Crystal  Space group  System  Functional  Remark  Result
Zr at the Σ5 symmetric tilt grain boundary on the (210) plane with [001] tilt axis in fcc Rh  -  solute on the most highly compressed Rh site, 0.81 nm² of boundary per solute atom  DFT (r2SCAN)  this method missed its lab check  solute binding energy relative to a substitutional site in bulk Rh, negative if bound -0.20 eV
α-Al2O3  No. 167  Ta substituting for Al (Ta_Al), total magnetization (μB): 0 for q = +2, 1 for q = +1  DFT (r2SCAN)  such energies were too low in their lab check  E_em for electron capture at q = +2 (vertical, if radiative) 2.23 eV; vertical optical transition energy for electron ionization at q = +1 4.62 eV; photon energy of vertical emission on hole capture at charge +1, if radiative 2.53 eV; vertical excitation energy from the VBM to the defect level, initial charge state +2 4.92 eV
ordered Hf0.5Zr0.5O2  No. 7  Al substituting for Zr complexed with F substituting for O (Al_Zr–F_O), ordered alloy, lowest-energy configuration for each charge state  DFT (r2SCAN)  not checked against measurements  relaxation volume of the defect with charge 0 -2.2 Å3; dE_f/dε for biaxial strain in the (001) plane, tension positive, q = 0 39 meV/%; ∂E_form/∂ε for [100] uniaxial loading with free lateral relaxation, tensile strain positive, charge 0 -26 meV/%
Ge(110), with one H on each top Ge atom  -  etch step Cl2(g) → Cl (on a further Ge) + Cl (on the site's own Ge and its neighbour Ge), with the surface's Ge-Ge and Ge-Ge parted (the first reaction of Cl2 near the Ge-Ge back bond of (*Ge)(*GeH)2GeCl), 1.36 nm² cell  HSE06-D3(BJ)//r2SCAN+rVV10  not checked against measurements  pre-reaction adsorption energy, negative for a bound state -0.27 eV; E(product) − E(separated reactants) -0.69 eV
TaN(001)/m-HfO2(001)/TaN(001) stack  -  O atom (bonded to 4 Hf at 2.12 to 2.21 Å; 2.6 Å from the defect's centre; 4.6 Å into the monoclinic HfO2(001) from the electrode's outer plane) at an O vacancy (2.0 Å into the monoclinic HfO2(001) from the electrode's outer plane) in a stack  LAK ΔSCF on r2SCAN geometries  atoms' shifts narrowly missed their lab check; one small model of the interface; the stack has a lower, rebuilt form; atoms move off their sites  ΔE_B(O 1s) relative to the same atom in the defect-free system -0.05 eV
Ruddlesden-Popper Sr5Ti4O13 with 1 La for Sr and 1 Al for Ti in 2 formula units  -  lowest arrangement found, stress-free, space group C2  DD-PBE0 on r2SCAN+rVV10 geometries  not checked against measurements  computed E_g 3.28 eV
gaseous TeCl(NHtBu)⁻  -  doublet, anion of: (tert-butylamido)chlorotellurium  ωB97X-D3(BJ)  -  stockholder (Hirshfeld) charge on Te -0.07 e; stockholder (Hirshfeld) charge on Cl -0.63 e; summed Hirshfeld atomic charges of the tert-butylamido ligand -0.30 e; integrated spin density on the Te atom (Hirshfeld partitioning) 0.71; integrated spin density on the Cl atom (Hirshfeld partitioning) 0.08; Hirshfeld spin population on the tert-butylamido ligand 0.21
reaction Mo(CH3C(CH2)(CH3)N)((CH3)3CN)(N(CH3)2)2* → Mo((CH3)3CN)(N(CH3)2)2* + CH3C(CH2)(CH3)N* on Mo/N-terminated β-Mo2N(001)  -  -  rev-vdW-DF2  -  r(Mo···N) of the scissile bond in the transition structure 3.41 angstrom; rigid-slab imaginary frequency at the first-order saddle point, given as a positive number 77 1/cm; net charge on the adsorbate at the saddle point (Bader partitioning) -1.79 e; zero-point vibrational energy correction to the forward reaction barrier 0.00 eV